Computed values

crystal, symmetry, case, theory, remark, result
Sn4S6SeTe, R3m, -, DFT-LDA, doubtful: the gap is so narrow that the bands may be inverted, hole eff. mass (directional harmonic avg.) 0.941 m_e
Fe₂PdPtTe₈, "C2/m, no. 12", -, GGA-PBEsol, -, "a-axis lattice constant 10.60 angstrom; cell parameter along the b axis 7.730 angstrom; unit-cell edge length c 8.559 angstrom; mass per unit volume 8.549 g/cm3; mean NN distance 2.575 angstrom; ∠(a, c) of the conventional cell 127.4 deg"
Bi₂VAlO₆, "P4/mmm, no. 123", -, WC, -, magnetization M 0.17 μB/atom
ordered Mo₀.₇₅W₀.₂₅S₂, "Imm2, no. 44", -, HSE06+D3(BJ), -, calculated lowest direct band-gap energy E_dir 2.012 eV; hole eff. mass (directional harmonic avg.) 0.668 m_e
CuMg₅, "P4/mmm, no. 123", -, GGA-PBEsol, -, atomic volume 20.0 Å3/atom
C₂₈H₂₀N₂O₄, "C2/c, no. 15", at 3 gigapascals, DD-r²SCANH, -, calculated lowest direct band-gap energy E_dir 2.472 eV
CuIn2BiSe2, I-4m2, -, r²SCAN+SOC, -, atomic volume 28.9 Å3/atom
Ta₆PtAl₂, "P-62m, no. 189", -, LAK, doubtful: it includes the strain energy of another functional's geometry, ΔEf -0.29 eV/atom
Na₂TaVS₄, "P-6, no. 174", -, HSE, doubtful: two programs disagree under PBEsol, k at 589 nm 1.034
RuCoNi₂, "Imm2, no. 44", uniaxial [001] strain of -1.5%, GGA-PBEsol, -, largest Co–ligand distance in the first coordination shell 2.532 angstrom; mean transverse normal strain 0.420 %
HgCoC₄N₄Se₄, "I-4, no. 82", "+1.6% biaxial strain in (001), no Poisson relaxation", HISS, -, hole eff. mass (directional harmonic avg.) 2.767 m_e; maximum local spin moment 2.626 Bohr magnetons
AlBi₂Se₄, "R-3m, no. 166", fixed InBi₂Se₄ cell, HISS, -, calculated VBM–CBM gap 0.00 eV
Cr2Co3Ir3, Fmmm, -, GGA-PBEsol, doubtful, atomic volume 12.0 Å3/atom
MgGa₂SnO₆, "R3, no. 146", -, GGA-PBEsol, -, strong-absorption onset (α = 10 μm⁻¹) 3.759 eV; reflectance (589 nm) 13.46 %; index of refraction n for 589 nm light 2.159; k at 589 nm 0.000; index of refraction n for 193 nm light 2.423; k at 193 nm 0.800
In₅GaP₆, "P3m1, no. 156", -, HSE06@PBE, -, calculated VBM–CBM gap 1.16 eV
Ti₄ZnRh, "P4/nmm, no. 129", at 16 gigapascals, GGA-PBEsol, -, density of states within about 0.4 eV of the Fermi energy 0.675 states/eV per atom
Zr₆OsNi, "I4/mmm, no. 139", -, r²SCAN, -, density of states within about 0.2 eV of the Fermi energy 0.947 states/eV per atom
ordered AlP₀.₅As₀.₅, "P1, no. 1", -, SevenNet-0 (machine-learned potential), -, Voigt–Reuss–Hill shear modulus 36.17 GPa; VRH Young's modulus 94.66 GPa; highest zone-center phonon frequency of the computed cell 395.3 cm^-1; ΔE relative to the I-42d configuration 1.783 meV per atom; Hill-averaged Poisson ratio 0.309; empirically estimated Vickers hardness 5.461 GPa
Rb3KIn4Bi4H4, R3m, on the lattice of Rb3KIn4Sb4H4, GGA-PBEsol, doubtful: the gap is so narrow that the bands may be inverted, hole eff. mass (directional harmonic avg.) 0.144 m_e
HfTaMoS₆, "R3, no. 146", -, r²SCAN+rVV10, -, mass per unit volume 5.781 g/cm3; mean NN distance 2.467 angstrom; a-axis lattice constant 6.058 angstrom; unit-cell edge length c 17.57 angstrom; mean distance between the tantalum site and the 6 closest atoms 2.456 angstrom
V₃Ag, "Pm-3m, no. 221", -, GGA-PBEsol, -, density of states within about 0.2 eV of the Fermi energy 1.652 states/eV per atom; average band velocity magnitude at EF 2.396 10⁵ m/s
D019 Ti₃Sn, "P6₃/mmc, no. 194", "uniaxially strained by +1.5% along [0001], zero transverse strain", r²SCAN, "doubtful: the average over energy may be far from the value at the Fermi level itself, and can even change the other way", density of states within about 0.2 eV of the Fermi energy 1.059 states/eV per atom
Tl4AsP3S8Se8, C2, -, PET-OMat-S (machine-learned potential), -, ΔEf -0.12 eV/atom
C₅H₅F₃Zr, "P2₁/m, no. 11", at 1.5 gigapascals, r²SCAN+D3(BJ), -, calculated VBM–CBM gap 4.67 eV